Simulation summary

1. TlScO3 (R3c): r2SCAN energy of formation -2.28 eV per atom
2. Sb5Se5S2 (C2/m): r²SCAN+rVV10 energy of formation -0.20 eV per atom
3. CdAlAsTe (R3m): HSE06 energy of formation -0.48 eV per atom
4. CuSiB6 (P21/c), no spin: HSE06 energy of formation 0.01 eV per atom
5. TiSn5O12 (Pc): HSE06 energy of formation -1.92 eV per atom
6. Ti4Be5Si3 (P2): r2SCAN energy of formation -0.51 eV per atom
7. GeSi4S6 (F-43m): r2SCAN energy of formation -0.58 eV per atom
8. CuTcO4 (I-4): r²SCAN+U energy of formation -1.34 eV per atom
9. LiBa2Zr(PO4)3 (P63): r2SCAN energy of formation -3.01 eV per atom
10. GaSe (P-3m1): HSE06+D3 energy of formation -0.67 eV per atom [measured: GaSe (phase not stated): formation enthalpy = -161.2 kJ/mol]
11. Cs4CaMg2Br4Cl6 (Cmce): r2SCAN energy of formation -2.21 eV per atom
12. ZrNb2C3 (P-3m1): r2SCAN energy of formation -0.76 eV per atom
13. Ag3Au3In (Cm): r2SCAN energy of formation -0.12 eV per atom
14. ZrMo6S8 (P1): r2SCAN energy of formation -0.96 eV per atom
15. Pb2ZrO6 (Pnnm): HSE06 energy of formation -1.68 eV per atom
16. Sr2Te5Cl2 (P21/c): rev-vdW-DF2 energy of formation -1.18 eV per atom
17. LaCoTeO6 (P312): r2SCAN energy of formation -2.02 eV per atom
18. Cd3MnO4 (Cmmm): r²SCAN+U energy of formation -1.47 eV per atom
19. YNiAlSi (Cmcm): r2SCAN energy of formation -0.78 eV per atom
20. langbeinite-type K2Ni2(SO4)3: r²SCAN+U energy of formation -1.75 eV per atom
21. LaNiSb (F-43m): r2SCAN energy of formation -0.94 eV per atom
22. SrZnO2 (Cmcm): r2SCAN energy of formation -2.32 eV per atom
23. BaPt2Au (P63/mmc): r2SCAN energy of formation -0.64 eV per atom
24. BaTi2SnO6 (R3m): r2SCAN energy of formation -2.92 eV per atom